First-principles data

According to MS1, Co2SbAsS2 in P2_1, no. 4 (+3% uniaxial strain along [001], other dimensions held) has a strain energy per atom of 11.23 meV/atom and a uniaxial tensile stress (negative in compression) of 7.802 GPa.
According to PBEsol, In2TaNbO8 in P2 (-0.75% biaxial strain in the (010) plane) has a static relative permittivity of 19.